| Formula | Space group | Method | Bulk modulus B0 [GPa] |
|---|---|---|---|
| Cu₂SiTeSe₂ | Imm2, no. 44 | r2SCAN | 67 |
| Pt₅Ga₃ | Cmmm, no. 65 | r2SCAN | 212 |
| BiCdS₂Br | C2/m, no. 12 | r2SCAN+rVV10 | 46 |
| Ca₅DyFeTi₅Si₆O₃₀ | P1, no. 1 | r2SCAN+U | 135 |
| TiW₇ | Im-3m, no. 229 | PBEsol | 298 |
| FeCo₇ | Im-3m, no. 229 | PBEsol | 233 |
| thortveitite-type magnesium diarsenate | - | r2SCAN+rVV10 | 120 |
| MgZrN₂ | I4₁/amd, no. 141 | LDA | 209 |